First-principles data

O-deficient site (V_O) with 2 H added, close to the a-HfO2/a-SiO2 interface (distance from interface 1 into the amorphous HfO2: 2.0 Å) was studied in HISS (remark: one site in one model; the same calculation in HSE06 missed its lab check), where its transition level above valence band of amorphous HfO2 (+2/0) equals 4.29 eV.

interstitial O near the a-HfO2/a-Al2O3 interface (depth of 1.5 Å in amorphous Al2O3 from interface 1, 2 O neighbor(s) in charge state +2, 2 Al and 1 Hf neighbor(s) in charge state -2) was studied in TASK (remark: one site in one model; not converged with the cell's size; the same calculation in HSE06 missed its lab check), where its transition level above valence band of amorphous HfO2 (0/-2) equals 1.19 eV.